DFT results

Calculations on WMoSe₄ in P6̄m2, no. 187 (P-6m2 order with 0% unlike pairs) with HSE06+D3 yield a volume of 20 Å³ per atom.